DFT results

| formula | case | functional | remark | ¹⁷O quadrupole coupling C_Q (eQV_zz/h) [MHz] | η (EFG) |
|---|---|---|---|---|---|
| a-InGaZnO4 at a low density of 5.53 g/cm³ | O atom (bonded to 1 In, 1 Ga and 1 Zn; to 1 In, 1 Ga and 2 Zn without the defect; 3.49 Å from the defect) at interstitial H (charge +1; as a hydroxyl; nearest metals Zn at 2.3 Å, Ga at 2.5 Å, In at 2.6 Å, Zn at 2.8 Å and In at 2.9 Å) | DFT (r2SCAN) | such values missed their lab check; a learned potential made the glass | 4.22 | 0.81 |